{"formula": "Hf11Zr7N24", "sg": "Amm2", "xc": "HSE06 hybrid DFT", "net magnetization [Bohr magnetons per atom]": 0.0}
{"formula": "NiS2", "sg": "P-3m1", "xc": "r2SCAN+rVV10", "net magnetization [Bohr magnetons per atom]": 0.0}